| Crystal | Space group | Case | Functional | Remark | Result |
|---|---|---|---|---|---|
| GeSi7 | Pmm2, No. 25 | [100], [010] shear strain component = +3% | DFT (PBEsol) | doubtful: the gap is so narrow that the bands may be inverted | directionally averaged hole effective mass (harmonic mean) 0.199 m_e |
| BaHg2Si2S7 | Pc, No. 7 | - | PW91 | - | directionally averaged hole effective mass (harmonic mean) 1.631 m_e |
| cubic perovskite lead titanate | - | at a pressure of 12 GPa | DFT (LDA) | - | directionally averaged hole effective mass (harmonic mean) 0.396 m_e |
| calcite-type GaBO3 | R-3c | - | PBEsol+U | doubtful | directionally averaged hole effective mass (harmonic mean) 1.367 m_e |
| La4HfZr2O12 | R-3, No. 148 | -1% uniaxial strain parallel to [11-20] | DFT (PBE) | - | directionally averaged hole effective mass (harmonic mean) 1.129 m_e |
| Sr2HfTiO6 | Pmm2, No. 25 | -1.5% (001) biaxial strain | SCAN | doubtful | directionally averaged hole effective mass (harmonic mean) 1.307 m_e |
| CdCu3SnSiO8 | R3m, No. 160 | -3% equibiaxial strain in (0001), other strain components zero | DFT (PBEsol) | doubtful: the gap is so narrow that the bands may be inverted | directionally averaged hole effective mass (harmonic mean) 1.732 m_e |
| RbNaH2O2 | Pm, No. 6 | - | DFT (PBEsol) | doubtful | directionally averaged hole effective mass (harmonic mean) 1.665 m_e |
| indium monoselenide | - | nanosheet | DFT (LDA) | - | directionally averaged hole effective mass (harmonic mean) 3.605 m_e |
| BaCaSn2O6 | Fm-3m, No. 225 | - | DFT (LDA) | doubtful | directionally averaged hole effective mass (harmonic mean) 0.955 m_e |
| Sn4GeSiO8 | P3m1, No. 156 | - | DFT (r2SCAN) | - | directionally averaged hole effective mass (harmonic mean) 0.941 m_e |
| ScCu2InO4 | C2/m, No. 12 | - | DFT (PBEsol) | doubtful | directionally averaged hole effective mass (harmonic mean) 3.615 m_e |
| KO4I | I4_1/a, No. 88 | - | PW91 | doubtful | directionally averaged hole effective mass (harmonic mean) 8.059 m_e |
| Ge4SSe2Te | Cm, No. 8 | - | rev-vdW-DF2 | - | directionally averaged hole effective mass (harmonic mean) 0.409 m_e; configurational energy relative to the ordered Pm structure containing 22% unlike pairs -0.008 meV atom⁻¹ |
| Sn2GeSiO8 | Cmm2 | - | PBEsol+D3(BJ) | - | directionally averaged hole effective mass (harmonic mean) 1.486 m_e |
| YAlN2 | C2/m | - | DFT (PBEsol) | doubtful | directionally averaged hole effective mass (harmonic mean) 0.954 m_e |